h-BN, B-on-N antisite next to a B-on-N antisite, at the measured lattice, charge 0, atom: B with 2 N at 1.45 to 1.48 Å and 1 B at 1.76 Å, bonded to the defect's own B / r²SCAN / B Bader charge q (ground state): 1.61 e / change in B Bader charge relative to the perfect crystal: -0.61 e